A surface Zr atom (bonded to 6 O, and to F of the adsorbate; 1.6 Å below the adsorbate-free surface's top heavy atom; one of 2 alike) beside reacted ClF3 (split into ClF (on O and Zr) and 2 × F (on Zr)) on clean (-111)-oriented monoclinic ZrO2 surface (surface coverage 0.75 nm⁻²) was studied in r²SCAN ΔSCF on r²SCAN+rVV10 geometries (remark: its lab check passed, but had no case like this; other products may be lower; less sure for a transition metal in a compound), where its core-level Zr 3d5/2 binding-energy shift (relative to the substrate's own line) equals 0.06 eV, its initial-state part of the Zr 3d5/2 shift (relative to the substrate's own line) equals -0.10 eV and its final-state (screening) part of the Zr 3d5/2 shift (relative to the substrate's own line) equals 0.16 eV.
A Zr atom (in C16H42N4Zr; bonded to 4 N, and to O of the surface) of reacted Zr(NEt2)4 (turned into C16H42N4Zr (with H2 from the slab, on O)) on α-cristobalite SiO2(101) with 4.9 single silanols per nm² (coverage 0.61 per nm²) was studied in r²SCAN ΔSCF on r²SCAN+rVV10 geometries (remark: not checked against measurements; other products may be lower; less sure for a transition metal in a compound), where its core-level Zr 3d5/2 binding-energy shift (relative to Zr bonded to 4 N in gaseous Zr(NEt2)4) equals 1.85 eV, its initial-state part of the Zr 3d5/2 shift (relative to Zr bonded to 4 N in gaseous Zr(NEt2)4) equals 2.36 eV and its final-state (screening) part of the Zr 3d5/2 shift (relative to Zr bonded to 4 N in gaseous Zr(NEt2)4) equals -0.51 eV.
A Zr atom (in Cl3Zr; bonded to 3 Cl, and to 3 F of the surface) of reacted ZrCl4 (split into Cl3FZr (with F from the slab, on F) and Cl (on Si)) on F-terminated Si(100)-(2×1) (one F per dimer atom) (surface coverage 0.85 nm⁻²) was studied in HSE06 ΔSCF on r²SCAN+rVV10 geometries (remark: not checked against measurements; other products may be lower; less sure, as electrons probably drifted into a level that the hole pulls down; less sure for a transition metal in a compound), where its core-level Zr 3d5/2 binding-energy shift (relative to Zr bonded to 4 Cl in gaseous ZrCl4) equals -0.83 eV.
A Zr atom (bonded to 4 Cl, and to Co and 2 Si of the surface) of intact adsorbed ZrCl4 on clean CoSi2(111) surface with Si–Co–Si trilayer termination (surface coverage 0.91 nm⁻²) was studied in PBEsol ΔSCF on r²SCAN+rVV10 geometries (remark: not checked against measurements; at best metastable, as a reacted form is lower; less sure for a transition metal in a compound), where its core-level Zr 3d5/2 binding-energy shift (relative to Zr bonded to 4 Cl in gaseous ZrCl4, after adding the adsorbate-free surface's work function) equals -3.25 eV.